Simulation summary

formula  symmetry  system  functional  result
Cu3Ge  No. 139  -  DFT (LDA)  electronic density of states near the Fermi level (within about 0.2 eV) 0.249 states/eV per atom; Fermi velocity averaged over the Fermi surface 8.770 10⁵ m/s
Hf2TaSe4Te2  No. 156  -0.5% uniaxial strain along [1-100]  r2SCAN+D3(BJ)-ATM  electronic density of states near the Fermi level (within about 0.2 eV) 0.347 states/eV per atom; strain-induced change in total energy 0.207 meV atom⁻¹; uniaxial stress (+ tensile, − compressive) -0.499 GPa